Simulation summary

Zr (P63/mmc), Cr on Zr's site at the prismatic ⟨a⟩ edge dislocation, Burgers vector 1/3⟨11-20⟩, line along [0001], glide plane (1-100), one defect per 10.2 Å of line | DFT (PBEsol) | dNN(Cr) in the bulk: 3.08 angstrom | Lowdin charge of Cr, bulk: 0.50 e | Hirshfeld magnetic moment of Cr in the bulk: 3.06 Bohr magnetons